Simulation summary

Q: What does r²SCAN give for Mg-W co-doped m-HfO2 (P21/c), 6.25 cat% Mg and 6.25 cat% W (relaxed lattice parameters and positions (zero stress), one Hf28Mg2W2O64 SQS, no configurational averaging) (remark: not checked against measurements)?
A: The shortest edge of the pseudocubic cell is 5.099 Å, the middle edge of the pseudocubic cell is 5.157 Å and the longest edge of the pseudocubic cell is 5.283 Å.

Q: What does transition-state theory on HSE06//r2SCAN+rVV10 give for a lone Cl adatom on the dehydroxylated, siloxane-reconstructed α-quartz SiO2(0001) surface (remark: the same calculation in r2SCAN+rVV10 missed its lab check on barriers; the prefactor is assumed, and may be tenfold off; only a scale, as the barrier is under 3 kT)?
A: The rate per path of hopping in the easiest direction (25 °C) is 2e+12 s⁻¹, the rate per path of hopping in the easiest direction (100 °C) is 3.2e+12 s⁻¹, the rate per path of hopping in the easiest direction (250 °C) is 5.7e+12 s⁻¹ and the rate per path of hopping in the easiest direction (400 °C) is 8.5e+12 s⁻¹.

Task: estimate the r²SCAN result for Hf0.5Zr0.5O2:(Zn,W) in the polar Pca2₁ phase, on 6.25% and 6.25% of cation sites respectively (σ = 0, Hf14Zr14Zn2W2O64 SQS (one configuration), monodomain, direction 1 = longest axis, direction 3 = +P defined from the fluorite structure) (remark: not checked against measurements).
Answer: piezoelectric constant e33 -1.55 C/m², piezoelectric constant e31 -2.70 C/m², piezoelectric constant e32 -1.80 C/m², piezoelectric constant e15 -0.41 C/m² and piezoelectric constant e24 0.65 C/m²

Task: estimate the PBEsol on HSE06 geometries result for a Cd dopant on a Ga site (Cd_Ga) in beta-gallium sesquioxide (C2/m, no. 12) (charge 0, spin 1/2, on the Ga site with 6 O at a mean 2.00 Å, about C1 symmetry, nucleus: Ga with 4 O at 1.82 to 1.88 Å, 1.88 Å from the atom with the most spin) (remark: the isotropic part lacks core polarization).
Answer: isotropic ⁶⁹Ga hyperfine coupling a -39.7 MHz and axial ⁶⁹Ga hyperfine coupling b (A∥ = a + 2b) 1.50 MHz

Task: estimate the r2SCAN+rVV10 result for one triplet O2 molecule in amorphous Ta2O5 (at one cell's lowest site, centred 3.24 Å from the nearest atom of the undisturbed glass, closest contact O to O 2.95 Å) (remark: not checked against measurements; a learned potential made the glass; the search can miss sites where the gas takes an electron or reacts).
Answer: solution energy (from the free gas, negative if bound) -0.38 eV and zero-point correction to the solution energy 0.02 eV

Q: What does r²SCAN give for an additional iridium atom in the amorphous Si2N2O matrix (charge state +3, EF at midgap, averaged over the lowest-energy site of each cell) (remark: not checked against measurements; a learned potential made the glass; the guest binds to a flaw of the glass in some cells)?
A: The solution energy (against bulk Ir) is 8.79 eV and the solution energy (against a free Ir atom) is 1.69 eV.

Q: What does r²SCAN give for a freestanding NW (wire axis ∥ [100], D = 0.98 nm) of Rh (elemental rhodium) (Fm-3m, no. 225) (21 atoms/cell) (remark: magnetic here, unlike the bulk, perhaps spuriously; functionals differ widely on its moments; another spin state competes)?
A: The density of states at the Fermi level is 1.36 states/(eV atom).

Q: What does HSE06 give for the complex formed by F in an interstitial position and a Sc dopant on a Si site (F_i–Sc_Si) in 4H-carborundum (4H polytype, charge +1, spin 1/2, on the quasi-cubic site of Si, about Cs symmetry, nucleus: F with 1 C at 1.45 Å and 1 Sc at 1.88 Å, part of the defect, 2.48 Å from the atom with the most spin) (remark: in a test radical the isotropic part was over 25% off the all-electron value)?
A: The principal ¹⁹F hyperfine value (smallest in size) is 68.7 MHz, the principal ¹⁹F hyperfine value (middle in size) is 73.5 MHz, the principal ¹⁹F hyperfine value (largest in size) is 142 MHz and the core-polarization part of the isotropic ¹⁹F hyperfine coupling is -13.8 MHz.

Task: estimate the PBEsol result for the band of the symmetric Ru-Si stretch of Si bonded to two C and three Ru (mixed with the motion of the slab's own bonds; one mode per cell) at the reacting site after the step SiMe3* → SiMe2* + Me* (earlier: SiMe3(NMe2) dissociates at its bond to NMe2) on Ru(0001) (clean) (cell covering 1.0 square nanometres) (remark: such values missed their lab check in r2SCAN+rVV10; the product may have lower forms).
Answer: harmonic wavenumber 332 cm-1

Task: estimate the PBEsol result for the band of the umbrella of CH3 bonded to C (one mode per cell) at the reacting site after the step O-SiMe3* + ZnEt2 → O-ZnEt* + SiMe3Et (earlier: SiMe3(NMe2) binds at O-H and loses NMe2 as HNMe2) on hydroxylated α-Al2O3(0001) (15.3 bridging OH/nm²) (cell covering 1.4 square nanometres) (remark: such values missed their lab check in r2SCAN+rVV10; another conformer than in r2SCAN+rVV10; the product may have lower forms).
Answer: harmonic wavenumber 1328 cm-1

Task: estimate the r²SCAN result for an O atom (bonded to 4 Zn; 3.40 Å from the defect) at interstitial H (charge +1; as a hydroxyl; nearest metals Zn at 2.5 Å, Zn at 2.5 Å, Zn at 2.6 Å, Ga at 3.1 Å and In at 3.6 Å) in amorphous In-Ga-Zn oxide (In:Ga:Zn = 1:3:6) (remark: such values missed their lab check; a learned potential made the glass; includes a lasting rearrangement of the glass).
Answer: quadrupole coupling C_Q of ¹⁷O 1.91 MHz and field-gradient asymmetry η 0.59

Q: What does RPBE//r2SCAN+rVV10 give for the reaction GaCl3(g) → GaCl2* + Cl* (dissociative adsorption; GaCl2 goes to the As atom and Cl to the Ga atom) at two bonded surface atoms (bare Ga and bare As) on clean GaAs(111)A-(2×2) surface (cell cross-section 1.66 nm² parallel to the surface) (remark: r2SCAN+rVV10 missed its lab check on barriers)?
A: The activation barrier (from the adsorbed state) is 0.19 eV and the transition-state energy (relative to the separated reactants) is -0.41 eV.